At the r²SCAN+U level, monoclinic SrMnVO₅ [C2/c] shows an incompressibility of 99 GPa.
According to r²SCAN+U, rhombohedral Ni₃Fe₂GeO₈ [R3̄m] has an incompressibility of 200 GPa.